- Cd$_{2}$Zn$_{2}$SeTe$_{3}$ in #5, Sb on the Te site (Sb$_\text{Te}$) (site 1 of 2), substitution level 1/12: PET-OMat-S (machine-learned potential) substitution energy 1.29 eV